Calculated properties

Formula & Space group & experiment & Method & Result \\
\hline
K2BiCuCl6 & R3 & - & r2SCAN, of the electrons alone, at long wavelengths & birefringence magnitude 0.108; optical index n 1.833 \\
lead chloride (PbCl2) & P-3m1, no. 164 & PbCl2 (Pnma): refractive index = 2.217 (293 K) & r2SCAN, of the electrons alone, at long wavelengths & birefringence magnitude 0.302; optical index n 1.965 \\
scheelite-type thallium perrhenate & - & - & r2SCAN, of the electrons alone, at long wavelengths & birefringence magnitude 0.033; optical index n 1.942 \\
2H-cadmium iodide & - & CdI2 (phase not stated): size of the birefringence = 0.3 (single crystal, at 400 nm, approximate, uniaxial negative, near absorption threshold), refractive index = 2.7 (at 600 nm) & r2SCAN, of the electrons alone & birefringence magnitude 0.180; optical index n 2.202 \\
Au4P2S6 & C2/m & - & r2SCAN, of the electrons alone & birefringence magnitude 0.415; optical index n 2.628 \\
LiBeBr3 & C2/c & - & r2SCAN, of the electrons alone, at long wavelengths & birefringence magnitude 0.014; optical index n 1.818 \\
NaGeNbO5 & P2_1/c, no. 14 & - & r2SCAN, of the electrons alone, at long wavelengths & birefringence magnitude 0.111; optical index n 1.954 \\
xenotime-type scandium phosphate & - & - & HSE06, of the electrons alone, at long wavelengths & birefringence magnitude 0.121; optical index n 1.824 \\
Ba2BeF6 & Fm-3m, no. 225 & - & HSE06, of the electrons alone, at long wavelengths & birefringence magnitude 0.000; optical index n 1.550 \\
Sr2HfZrO6 & P2_1/c, no. 14 & - & r2SCAN, of the electrons alone, at long wavelengths & birefringence magnitude 0.010 \\
beryllium fluoride (BeF2) & P6/m, no. 175 & BeF2 (phase not stated): refractive index = 1.33 (at 590 nm) & r2SCAN, of the electrons alone, at long wavelengths & birefringence magnitude 0.010; optical index n 1.243 \\
2H-PbI2 & P-3m1 & refractive index = 2.7 & r2SCAN, of the electrons alone & birefringence magnitude 0.316; optical index n 2.379 \\
Cs2TlBiCl6 & R-3, no. 148 & - & r2SCAN, of the electrons alone & birefringence magnitude 0.039; optical index n 1.856 \\
strontium chlorite (Sr(ClO2)2) & Ccce, no. 68 & - & r2SCAN, of the electrons alone, at long wavelengths & birefringence magnitude 0.086; optical index n 1.708 \\
potassium hexafluorohafnate (K2HfF6) & Fm-3m, no. 225 & K2HfF6 (C2/c): refractive index = 1.461 (at 589 nm, middle principal value) & HSE06, of the electrons alone, at long wavelengths & birefringence magnitude 0.000; optical index n 1.360 \\
LiCuZrS3 & Cm, no. 8 & - & r2SCAN, of the electrons alone, at long wavelengths & birefringence magnitude 0.189; optical index n 2.985 \\
LiAl2Se3I & Cm, no. 8 & - & r2SCAN, of the electrons alone, at long wavelengths & birefringence magnitude 0.082; optical index n 2.143 \\
Tl4CaBr6 & C2/m & - & r2SCAN, of the electrons alone & birefringence magnitude 0.063; optical index n 1.986 \\
barium zirconium sulfide (BaZrS3) & I4/mcm, no. 140 & - & r2SCAN, of the electrons alone, at long wavelengths & birefringence magnitude 0.010; optical index n 2.897 \\
NaY2AgSe4 & P2/m, no. 10 & - & r2SCAN, of the electrons alone, at long wavelengths & birefringence magnitude 0.166; optical index n 2.564 \\
potassium tetrafluoroaluminate (KAlF4) & Cmcm, no. 63 & - & r2SCAN, of the electrons alone & birefringence magnitude 0.010; optical index n 1.377 \\
CLYC (Cs2LiYCl6) & P-3m1, no. 164 & Cs2LiYCl6 (Fm-3m): refractive index = 1.81 (at 305 nm) & r2SCAN, of the electrons alone, at long wavelengths & birefringence magnitude 0.021; optical index n 1.663 \\
GaAlAs2 & R3m, no. 160 & - & r2SCAN, of the electrons alone, at long wavelengths & birefringence magnitude 0.030; optical index n 3.111 \\
KGe2SbTe4 & R-3m, no. 166 & - & r2SCAN, of the electrons alone & birefringence magnitude 2.269; optical index n 4.794 \\
BaLa2Se4 & I-42d, no. 122 & - & r2SCAN, of the electrons alone, at long wavelengths & birefringence magnitude 0.040; optical index n 2.730 \\
Mg(BF4)F & Cmc2_1, no. 36 & - & r2SCAN, of the electrons alone, at long wavelengths & birefringence magnitude 0.009; optical index n 1.302 \\
As2Te2IBr & P3m1, no. 156 & - & r2SCAN, of the electrons alone, at long wavelengths & birefringence magnitude 1.164; optical index n 3.784 \\
zirconium dibromide (ZrBr2) & P6_3/mmc, no. 194 & - & r2SCAN, of the electrons alone, at long wavelengths & birefringence magnitude 1.408; optical index n 3.107 \\
RaGa2Te4 & I422, no. 97 & - & r2SCAN, of the electrons alone, at long wavelengths & birefringence magnitude 0.386; optical index n 2.691 \\
rubidium chloride (RbCl) & Pm-3m, no. 221 & RbCl (cubic, Fm-3m): refractive index = 1.4936 (at 589 nm) & r2SCAN, of the electrons alone, at long wavelengths & birefringence magnitude 0.000; optical index n 1.607 \\
brannerite-type thorium titanate & - & - & r2SCAN, of the electrons alone & birefringence magnitude 0.104; optical index n 2.249 \\
NaTl3Th2Te6 & C2/m, no. 12 & - & r2SCAN, of the electrons alone, at long wavelengths & birefringence magnitude 0.150; optical index n 2.903 \\